When MgCo3Ni3Sn6 [Cmm2, orthorhombic] (+0.8% biaxial strain in the (001) plane) is calculated with DFT-PBEsol, the a-axis length is 5.339 Å, the lattice parameter b is 9.233 Å, the unit cell dimension c is 8.411 Å, the density is 8.726 g cm⁻³, the average nearest-neighbor distance ⟨d_NN⟩ is 2.634 Å and the minimum first-shell distance around Ni is 2.593 Å.
When Ge4SeTe3 [C2/m, monoclinic] is calculated with DFT-r2SCAN, the a-axis length is 13.80 Å, the lattice parameter b is 4.164 Å, the unit cell dimension c is 7.199 Å, the density is 6.132 g cm⁻³, the average nearest-neighbor distance ⟨d_NN⟩ is 2.904 Å and the lattice angle β of the conventional cell is 99.97 deg.
We ran PBE+U on Eu2Os2RuGa10 [P4/mbm] and found that its a-axis length is 8.980 Å and its unit cell dimension c is 6.646 Å.
We ran DFT-PBEsol on Ge2Bi2Te5 [Cm, monoclinic] (-2.4% biaxial strain in the (001) plane) and found that its a-axis length is 13.22 Å, its lattice parameter b is 5.951 Å, its unit cell dimension c is 9.437 Å, its density is 7.333 g cm⁻³, its average nearest-neighbor distance ⟨d_NN⟩ is 2.854 Å and its minimum first-shell distance around Ge is 2.739 Å. As measured, unstrained Ge2Bi2Te5 (trigonal, P-3m1) has a density of 7.17 g/cm³ (293 K, calculated from lattice parameters).